Calculated properties

formula	space group	system	theory	remark	result
Rb₂CuAuF₆	No. 139	-	r²SCAN	-	Au-site Vzz 10.4 ×10²¹ V/m²; η of the EFG at Au 0.31; size of the Au NMR quadrupolar coupling CQ 137 MHz; highest-frequency Au NQR line 69.7 MHz
In₄Se₃S	No. 186	electrons in the conduction band	r²SCAN + spin-orbit coupling	-	maximum S²σ/τ at 300 K 1.5 ×10¹⁰ W/(m K² s); maximum S²σ/τ at 600 K 3.8 ×10¹⁰ W/(m K² s)
R3m Sb₂TeSe₂(0001)/P3̄m1 platinum disulfide (0001)	-	-	r²SCAN+rVV10 with HSE06 band edges	this method missed its lab check	valence-band edge of Sb₂TeSe₂ above that of PtS₂ 0.52 eV; conduction-band edge of Sb₂TeSe₂ above that of PtS₂ -0.35 eV
BaTa₂O₆	No. 162	hydrogen at an interstitial site, in the growth that favours it most	r²SCAN with HSE06 band edges	-	E_form (EF at midgap) 0.56 eV
ScVCu4Zn2	P4/mmm	-	r²SCAN + spin-orbit coupling	-	local orbital moment on V for spin quantisation along the a axis -0.013 μ_B
BaHgCr2O8	R-3	-	r²SCAN	-	Hg-site Vzz -1.21 ×10²¹ V/m²; η of the EFG at Hg 0.00
monoclinic Cu2SiS3	Cc	-	r²SCAN	-	refractive index with the optical electric field at polar angle 77° from the z-axis and azimuthal angle 0° from the x-axis 2.774; refractive index for light polarized along the b axis 2.807
spinel Y₂MgS₄	-	vacancy on the yttrium sublattice	r²SCAN with HSE06 band edges	further charges may be stable	(+/2-) thermodynamic transition level above the valence band edge 1.37 eV; (+/2-) thermodynamic transition level below the conduction band edge 1.41 eV; (2-/3-) thermodynamic transition level above the valence band edge 1.66 eV; (2-/3-) thermodynamic transition level below the conduction band edge 1.12 eV
VNi₃Pt	No. 8	-	r²SCAN + spin-orbit coupling	-	magnetocrystalline anisotropy constant 0.24 MJ/m³; magnetocrystalline anisotropy (MCA) 0.022 meV per magnetic atom; magnetic anisotropy field HK 2.9 T; magnetic hardness parameter 2.60; theoretical (BH)_max 9 kJ/m³
orthorhombic La₂TiO₅	-	manganese at the titanium position, in the growth that favours it most	r²SCAN with HSE06 band edges	further charges may be stable	E_form (EF at midgap) 0.59 eV
V₂RhPt₉	No. 123	-	r²SCAN + spin-orbit coupling	-	Rh orbital magnetic moment (spin quantization axis along c) -0.020 μ_B; local orbital moment on Rh for spin quantisation along the a axis 0.010 μ_B
Ba₆IrAgAu₂	No. 146	193Ir Mössbauer spectroscopy	r²SCAN	-	ΔEQ(Ir) -0.09 mm/s; Ir-site Vzz -0.58 ×10²¹ V/m²; η of the EFG at Ir 0.00